Simulation summary

At the MACE-MPA-0 (machine-learned potential) level, AgCuAl intermetallic [P3m1] shows an energy of formation of 0.0 eV per atom.
According to DFT (PBE), ordered Ta0.5Nb0.5As0.5P0.5 [Imm2] (remark: doubtful: it includes the strain energy of another functional's geometry) has an energy of formation of -0.8 eV per atom.
At the DFT (PBE) level, a two-dimensional structure of ordered Sn0.5Ge0.5BiSbTe4 (remark: doubtful: it includes the strain energy of another functional's geometry) shows an energy of formation of -0.1 eV per atom.
According to DFT (PBEsol), NaLi3C2O6 [C2/m] (remark: doubtful: it includes the strain energy of another functional's geometry) has an energy of formation of -1.8 eV per atom.
According to RPBE, InAlGaScO6 [R3] (remark: doubtful: it includes the strain energy of another functional's geometry) has an energy of formation of -2.2 eV per atom.
According to MACE-MPA-0 (machine-learned potential), niobium tungsten sulfide (NbWS4) [Cm] (remark: doubtful: it includes the strain energy of another functional's geometry) has an energy of formation of -0.9 eV per atom.
At the PET-OMAD-S (machine-learned potential) level, ordered Ga0.75Al0.125In0.125P [Pm] shows an energy of formation of -0.4 eV per atom.
At the DFT-LDA level, BiSbTe3 [P21/m] (remark: doubtful: it includes the strain energy of another functional's geometry) shows an energy of formation of -0.1 eV per atom.
According to DFT (PBEsol), ordered GeTe0.75S0.25 [R3m] has an energy of formation of -0.1 eV per atom.
At the DFT (PBEsol) level, Sb2Ga2YN5 [I-4m2] (remark: doubtful) shows an energy of formation of 0.0 eV per atom.
According to PET-OMat-S (machine-learned potential), a sheet of PdPtSTe [R3m] (1 layer) (remark: doubtful: it includes the strain energy of another functional's geometry) has an energy of formation of -0.2 eV per atom.
At the r2SCAN meta-GGA level, BaSr3Zr4O12 [Im-3m] (remark: doubtful: it includes the strain energy of another functional's geometry) shows an energy of formation of -3.6 eV per atom.